Compound; Symmetry; Theory; Remark; Formation enthalpy [eV/atom]; observed
TaZrMn4; F-43m, no. 216; r²SCAN; doubtful; 0.0; -
NaNb3O8 (sodium triniobate); C2/c, no. 15; GGA-PBEsol; -; -2.7; -
Mo3WIr2Cu2; C222, no. 21; MACE-MPA-0 (machine-learned potential); -; 0.0; -
In7AlN4P4; P3m1, no. 156; HSE; doubtful: it includes the strain energy of another functional's geometry; 0.0; -
Lu4Se3S3; Pmc21, no. 26; vdW-DF-C09; doubtful: it includes the strain energy of another functional's geometry; -2.0; -
Sc2AsTe; R3m, no. 160; r²SCAN; -; -1.5; -
LiCuHgPbTe4; I-4, no. 82; HSE; -; -0.4; -
TaSi2 (tantalum disilicide); Cmcm, no. 63; r2SCAN+D3(BJ); -; -0.3; TaSi2 (hexagonal, P6222): formation enthalpy = -0.412 eV/atom (298 K)
K2Mg3PbP4; C222, no. 21; optB88-vdW; doubtful: it includes the strain energy of another functional's geometry; -0.5; -
Sr2Hg4AlInSi2; C2, no. 5; r2SCAN+SOC; -; -0.3; -
Y3AgAl3Si2; P-62m, no. 189; GGA-PBEsol; -; -0.7; -
Rh4S3OCl4; P3m1; BEEF-vdW; doubtful: it relaxed to a cell whose proportions differ from the given one's by over 8%; -0.6; -